Computed values

DFT (r2SCAN) run on B₃TaV (Cmcm) finished: mean atomic volume = 9.2 Å³/atom
HSE06 + spin-orbit coupling run on In0.1875Ga0.8125Sb/GaSb on GaSb(001) finished: electron barrier from In₀.₁₈₇₅Ga₀.₈₁₂₅Sb into GaSb = 0.0987 eV, hole barrier from In₀.₁₈₇₅Ga₀.₈₁₂₅Sb into GaSb = 0.0653 eV, computed band gap of In₀.₁₈₇₅Ga₀.₈₁₂₅Sb = 0.425 eV, computed band gap of GaSb = 0.589 eV
r2SCAN+rVV10 with HSE06 band edges run on SrF₂(110) deposited on AlInP₂(112) [zincblende (110)], coincidence cell 2 finished: hole barrier from SrF₂ into AlInP₂ = -5.45 eV, electron barrier from AlInP₂ into SrF₂ = 1.43 eV
r2SCAN+rVV10 with HSE06 band edges run on K₂Se(110) deposited on Sm₂O₂Se(011̄1) (remark: 4f levels left out) finished: hole barrier from K₂Se into Sm₂O₂Se = -0.195 eV, electron barrier from Sm₂O₂Se into K₂Se = -0.206 eV
r2SCAN+rVV10 run on BaMg₂Bi₂(101̄1) covered by AlAs(110) finished: work of separation = 0.584 J/m², closest atomic contact across the interface = 2.58 Å, interface dipole = 1.13 eV
r2SCAN+rVV10 run on P63/mmc Ti3Al(0001) on Fm-3m K2Te(111) finished: closest atomic contact across the interface = 2.96 Å, interface dipole = 3.50 eV
HSE06 + spin-orbit coupling run on In₀.₅Al₀.₅As/In₀.₀₆₂₅Al₀.₉₃₇₅As interface, pseudomorphic on InP(110) finished: electron barrier from In₀.₅Al₀.₅As into In₀.₀₆₂₅Al₀.₉₃₇₅As = 0.291 eV, hole barrier from In₀.₅Al₀.₅As into In₀.₀₆₂₅Al₀.₉₃₇₅As = 0.0863 eV, computed band gap of In₀.₅Al₀.₅As = 1.42 eV, computed band gap of In₀.₀₆₂₅Al₀.₉₃₇₅As = 1.80 eV
HSE06 with r2SCAN's spin-orbit shift run on MoO₃/MoSi₂N₄ bilayer (remark: unreliable, as it has next to no gap) finished: computed band gap of MoSi₂N₄ = 2.40 eV, computed band gap of MoO₃ = 3.04 eV
r2SCAN+rVV10 run on TiSi₂(010) (Fddd) covered by PdCoO₂(0001), coincidence cell 2 finished: work of separation = 5.35 J/m², closest atomic contact across the interface = 2.26 Å, work function difference (PdCoO₂ minus TiSi₂) = -0.0396 eV
r2SCAN+rVV10 run on I4/mcm Mo2B(001) on Fd-3m Ge(100) finished: closest atomic contact across the interface = 2.64 Å, interface dipole = 0.363 eV
r2SCAN+rVV10 run on PrHg(100) covered by SrRuO₃(010) finished: work of separation = 5.49 J/m², closest atomic contact across the interface = 2.28 Å, work function difference (SrRuO₃ minus PrHg) = 1.56 eV
r2SCAN+rVV10 run on AlSb(110) covered by PdTe₂(0001) finished: closest atomic contact across the interface = 2.67 Å, interface dipole = 0.320 eV